{"compound": "TaCuO3", "space_group": "#167", "system": "temperature: 300", "method": "Boltzmann equation in r²SCAN", "average κL (r2SCAN, 300 K) [W/(m·K)]": 4.52, "lowest principal lattice thermal conductivity at 300 K from the phonon Boltzmann equation with r2SCAN force constants [W/(m·K)]": 4.35, "max-to-min anisotropy ratio of the phonon thermal conductivity at 300 K from r²SCAN BTE calculations": 1.12, "mean relative spectral width of the phonon modes at 300 K from Boltzmann transport theory at the r²SCAN level [%]": 4.69, "Wigner coherence term as a fraction of the total lattice thermal conductivity at 300 K (r2SCAN, Boltzmann transport) [%]": 13.33}